Simulation summary

Al6WO12 (space group R32) by hybrid DFT (HSE06) => theoretical least direct gap 4.44 eV, density 5.31 g/cm³, energy above competing phases 48 meV/atom